According to DFT (PBEsol), a (001)-oriented surface of NiSn intermetallic [Pnma, no. 62] (film 8.7 angstroms in thickness) has a mean nearest-neighbor separation of 2.520 Å, a film thickness measured between the outermost atomic centers of 7.001 Å and a closest atom–atom distance of 2.505 Å.